Computed values

[r²SCAN+D3(BJ)] Sn3S2Se4 (space group P-3m1): lattice constant a = 3.772 angstrom, c = 18.46 angstrom